Calculated properties

- Ru(acac)(CO) adsorbed on Al/Ru-terminated RuAl(110), acac: acetylacetonate: rev-vdW-DF2 r(Ru–O) within the adsorbate 2.09 angstrom, maximum C-O bond length within the adsorbate 1.40 angstrom, maximum Ru-C bond length within the adsorbate 2.47 angstrom